DFT results

We ran hybrid DFT (HSE06) on an atomically thin sheet of BiSSbTe2 (parallel bilayer, Te-on-Te stacking) (remark: doubtful) and found that its ionization potential (IP) is 6.35 eV. We ran PBE+D3 on an atomically thin sheet of InN2P (two monolayers stacked with a 180° twist, nitrogen above nitrogen) and found that its density of states within about 0.2 eV of the Fermi energy is 0.212 states/eV per atom. We ran PBE+D3(BJ) on trigonal Al2In2SSe3 (P3m1, no. 156) and found that its directionally averaged hole effective mass (harmonic mean) is 0.339 m_0. We ran DFT (LDA) on TaSiC2 (I-42d) (remark: doubtful: it includes the strain energy of another functional's geometry) and found that its enthalpy of formation is 0.15 eV atom⁻¹.